DFT results

HSE06 hybrid DFT predicts that a tungsten–vacancy defect pair (W_{Hf}–V_{O}) in monoclinic HfO2 (P2_1/c) (charge +2, spin 1, on the O site with 3 Hf at a mean 2.08 Å, about C1 symmetry, nucleus: W with 6 O at 1.93 to 2.23 Å, part of the defect and with the most spin) (remark: transition-metal guests' couplings missed their lab check; much of the isotropic part may be the PAW potential's error; the PAW potential made test molecules' isotropic parts too large; the orbital term is left out, and may be large; the isotropic part lacks core polarization; in a test radical the isotropic part was over 25% off the all-electron value) has a tungsten-183 principal hyperfine parameter of least magnitude of -28.6 MHz, an intermediate-magnitude principal value of A(¹⁸³W) of -62.0 MHz and a largest-magnitude ¹⁸³W HFC principal component of -76.8 MHz.